AgAlF6 (silver aluminum fluoride) (R-3), (01-12) surface plane, atoms: as cut
functional: r2SCAN+rVV10
semi-local DFT ionization potential (IP): 10.21 eV
semi-local DFT electron affinity (EA): 8.85 eV

Li3TlGa2O6 (Pc), (010) surface
functional: r2SCAN+rVV10
semi-local DFT ionization potential (IP): 6.18 eV
semi-local DFT electron affinity (EA): 4.48 eV

(100) SiAsSe surface (Pnna), against: water
functional: r2SCAN+rVV10
semi-local DFT ionization potential (IP): 5.70 eV
semi-local DFT electron affinity (EA): 3.46 eV

CsTbMgTe3 (Cmcm), (010) surface, against: Si
functional: r2SCAN+rVV10
remark: 4f levels left out
semi-local DFT ionization potential (IP): 3.22 eV
semi-local DFT electron affinity (EA): 1.25 eV

Li2PbTeO6 (P312), (11-21) surface
functional: r2SCAN+rVV10
semi-local DFT ionization potential (IP): 6.46 eV
semi-local DFT electron affinity (EA): 5.51 eV

PbF3 (P42/mcm), (102) surface
functional: r2SCAN+rVV10
semi-local DFT ionization potential (IP): 8.52 eV
semi-local DFT electron affinity (EA): 5.90 eV

(101) Li2CO3·H2O surface (P2_1/c)
functional: r2SCAN+rVV10
remark: about 1.0 eV less on a face of like energy
semi-local DFT ionization potential (IP): 6.81 eV
semi-local DFT electron affinity (EA): 0.72 eV

CsYMgTe3 (Cmcm), (010) surface
functional: r2SCAN+rVV10
semi-local DFT ionization potential (IP): 3.06 eV
semi-local DFT electron affinity (EA): 1.04 eV

(001) Sn3(SO4)2(SeO4)4 surface (P-1)
functional: r2SCAN+rVV10
semi-local DFT ionization potential (IP): 9.60 eV
semi-local DFT electron affinity (EA): 6.53 eV

Cs3InI4 (cesium indium iodide) (Im-3m), (110) surface plane, against: Si
functional: r2SCAN+rVV10
remark: about 0.9 eV more on a face of like energy; the crystal distorts in a learned potential
semi-local DFT ionization potential (IP): 4.89 eV
semi-local DFT electron affinity (EA): 2.04 eV

(110) Al8CON6 surface (Pmn2_1)
functional: DFT-r2SCAN
semi-local DFT ionization potential (IP): 5.66 eV
semi-local DFT electron affinity (EA): 1.38 eV

(01-12) CsRb2K(TeO3)2 surface (P-3), against: Si
functional: r2SCAN+rVV10
semi-local DFT ionization potential (IP): 4.39 eV
semi-local DFT electron affinity (EA): 0.42 eV